First-principles data

## Au [Fm-3m, no. 225], interstitial nitrogen atom, in equilibrium with N$_{2}$ at 1 bar, compound phases excluded
DFT-r2SCAN results
remark: this method missed its lab check on heats of solution
log₁₀ solubility of N (N/host atomic ratio) at 100 °C: -56.3
log₁₀ solubility of N (N/host atomic ratio) at 400 °C: -33.0
log₁₀ solubility of N (N/host atomic ratio) at 800 °C: -22.2

## Os [P6$_{3}$/mmc, no. 194], N bound to a monovacancy, equilibrium vacancies, 1 bar N$_{2}$, compound formation excluded
RPBE on rescaled r²SCAN geometries results
remark: not checked against measurements
log₁₀ solubility of N (N/host atomic ratio) at 100 °C: -65.2
log₁₀ solubility of N (N/host atomic ratio) at 400 °C: -38.0
log₁₀ solubility of N (N/host atomic ratio) at 800 °C: -25.3